a film of cubic Al (100) on orthorhombic HfSi (210) was studied in r2SCAN+rVV10, where its work of separation W_sep equals 2.24 J m-2, its minimum distance across the interface d_min equals 2.40 Å and its Φ(Al) − Φ(HfSi) equals 0.220 eV. the cubic ScSe (100)/trigonal CaSb2O6 (10-12) interface was studied in r2SCAN+rVV10 with HSE06 band edges (remark: this method failed a lab check: a barrier's change between two metals on one substrate), where its n-type Schottky barrier equals 0.191 eV and its p-type Schottky barrier equals 4.61 eV. Within r2SCAN+rVV10, a TiN (001)/rutile-type TiO2 (101) stack is found to have an interface distance d_int of 1.83 Å. a film of triclinic CaGe2O5 (10-1) on rhombohedral GeSb2Te4 (0001) was studied in r2SCAN+rVV10, where its work of separation W_sep equals 0.420 J m-2, its minimum distance across the interface d_min equals 2.76 Å and its interface dipole equals -0.395 eV. cubic ScAuSn (100) on top of tetragonal BaTiO3 (100) was studied in r2SCAN+rVV10 with HSE06 band edges, where its valence band step from BaTiO3 to ScAuSn equals 3.40 eV and its conduction band step from BaTiO3 to ScAuSn equals 0.276 eV. Within r2SCAN+rVV10, P63/mmc AuSn(10-11) on Pm-3m LaPd3(100) is found to have a work of separation W_sep of 2.82 J m-2, a minimum distance across the interface d_min of 2.64 Å and a Φ(AuSn) − Φ(LaPd3) of -0.420 eV. Within r2SCAN+rVV10 with HSE06 band edges, monoclinic Cu2GeS3 (010) on top of orthorhombic BaNb2O6 (010) is found to have a valence band step from BaNb2O6 to Cu2GeS3 of 3.65 eV and a conduction band step from BaNb2O6 to Cu2GeS3 of 0.541 eV. Within r2SCAN+rVV10, a TiAl (101)/KCl (001) stack is found to have an interface distance d_int of 2.41 Å. Within r2SCAN+rVV10 with HSE06 band edges, tetragonal XeIF7 (001) on top of cubic Lu2O3 (100) is found to have a valence band step from Lu2O3 to XeIF7 of -1.87 eV and a conduction band step from Lu2O3 to XeIF7 of -2.90 eV. SrYF5 (C2/c) was studied in evGW0, where its calculated band-gap energy equals 12.10 eV. Within r2SCAN+rVV10 with HSE06 band edges, tetragonal CdZnTe2 (100) [zincblende (110)] on top of cubic FeSi (110) is found to have a valence band step from FeSi to CdZnTe2 of -0.421 eV and a conduction band step from FeSi to CdZnTe2 of -0.347 eV. Within r2SCAN meta-GGA, Ta on SiGe(110) is found to have a γ_int of 0.582 J m-2. Within r2SCAN+rVV10 with HSE06 band edges, Fm-3m Ag(110) on P63/mmc LiO(10-10) (remark: this method failed a lab check: a barrier's change between two metals on one substrate) is found to have an n-type Schottky barrier of 2.83 eV and a p-type Schottky barrier of 1.54 eV. Fm-3m Al(100) on Pm-3m CsPbCl3(100), fit 3 was studied in r2SCAN+rVV10 with HSE06 band edges (remark: this method failed a lab check: a barrier's change between two metals on one substrate), where its p-type Schottky barrier equals 0.893 eV. cubic NaCl (110) on top of orthorhombic AlGaN2 (100) [wurtzite (11-20)] was studied in r2SCAN+rVV10 with HSE06 band edges, where its valence band step from AlGaN2 to NaCl equals -2.74 eV and its conduction band step from AlGaN2 to NaCl equals -0.443 eV. Within r2SCAN+rVV10 with HSE06 band edges, Pm-3m SrTl(111) on P63/mmc ScAl3C3(0001) (remark: this method failed a lab check: a barrier's change between two metals on one substrate) is found to have an n-type Schottky barrier of 0.458 eV and a p-type Schottky barrier of 0.272 eV. Fd-3m LiGa(110) on P21/c Sr2B2O5(001) was studied in r2SCAN+rVV10, where its minimum distance across the interface d_min equals 1.83 Å and its interface dipole equals 1.15 eV. tetragonal InGaSb2 (100) [zincblende (110)] on top of rhombohedral RbLaS2 (10-14) was studied in r2SCAN+rVV10 with HSE06 band edges, where its valence band step from RbLaS2 to InGaSb2 equals 2.12 eV and its conduction band step from RbLaS2 to InGaSb2 equals -1.20 eV. Within r2SCAN+rVV10, Fm-3m CaTe(100) on F-43m InSb(100), fit 2 is found to have a work of separation W_sep of 0.704 J m-2, a minimum distance across the interface d_min of 3.19 Å and an interface dipole of -0.856 eV. Within a fit to the RPA's screening (on r2SCAN's bands), Sc2O3 (R-3c, No. 167) is found to have a screening wavenumber of 1.46 Å⁻¹. a film of rhombohedral Sb2Te2Se (0001) on cubic Si (111) was studied in r2SCAN+rVV10, where its minimum distance across the interface d_min equals 2.61 Å. Within r2SCAN+rVV10 with HSE06 band edges, orthorhombic V2MoO8 (010) on top of tetragonal Cu2ZnSnS4 (001), coincidence cell 2 is found to have a valence band step from Cu2ZnSnS4 to V2MoO8 of -1.36 eV and a conduction band step from Cu2ZnSnS4 to V2MoO8 of -0.738 eV. Within r2SCAN+rVV10, Fm-3m Au(100) on Fm-3m CsF(100) (remark: this method failed a lab check: work of separation) is found to have a work of separation W_sep of 0.334 J m-2. Within r2SCAN+rVV10 with HSE06 band edges, monoclinic Mg3P2O8 (011) on top of orthorhombic SrZnO2 (100) is found to have a valence band step from SrZnO2 to Mg3P2O8 of -2.12 eV and a conduction band step from SrZnO2 to Mg3P2O8 of 1.27 eV.